Computed values

compound & space group & method & (ρλ)_max (worst transport axis) [×10⁻¹⁶ Ω m²] \\
\hline
Ni4Cu7Zn & P-1 & DFT (r2SCAN) & 9.94 \\